Calculated properties

- gaseous ZrCl3(NHtBu), name: (tert-butylamido)trichlorozirconium: ωB97M-V//ωB97X-D3(BJ) (remark: not checked against measurements) vertical IP 9.41 eV, IP_ad 8.77 eV, electron affinity at the fixed neutral geometry 0.58 eV, electron affinity E(optimized neutral) − E(optimized anion) 1.08 eV, VDE of the anion 1.60 eV
- InGaZnO4 in the amorphous phase, Zn atom (neighbours O at 1.89, 1.95 and 1.99 Å; H at 1.75 Å; nearest metal Ga at 2.97 Å; 1.75 Å from the defect) at an O vacancy holding one H (charge +1; as H on metal; the missing O was bonded to 1 In and 2 Zn; nearest metals Zn at 2.0 Å, In at 2.1 Å, Zn at 2.3 Å, Ga at 2.8 Å and Ga at 3.0 Å): HSE06 ΔSCF on r²SCAN geometries (remark: not checked against measurements; a learned potential made the glass; without the cell's charged background, about 0.2 eV higher per unit of positive charge) Zn 2p BE shift vs. mean Zn BE of the defect-free film 0.23 eV
- amorphous multicomponent oxide with In, Ga and Zn cations in a mole ratio of 1:1:4, Ga atom (bonded to 4 O; 2.48 Å from the defect) at interstitial H (charge +1; as a hydroxyl; nearest metals Zn at 2.3 Å, Ga at 2.5 Å, Zn at 2.5 Å, In at 2.6 Å and Zn at 2.9 Å): HSE06 on r²SCAN geometries (remark: such values missed their lab check; a learned potential made the glass; includes a lasting rearrangement of the glass) ⁷¹Ga quadrupolar coupling constant C_Q 8.5 MHz
- amorphous indium-gallium oxide (1:1 In:Ga), O atom (bonded to 3 In and 1 Ga at 1.87 to 2.41 Å), quenched, defect-free, sample ID 4: r2SCAN meta-GGA (remark: such values missed their lab check; a learned potential made the glass) ¹⁷O quadrupolar coupling constant C_Q 3.16 MHz, electric-field-gradient (EFG) asymmetry η 0.32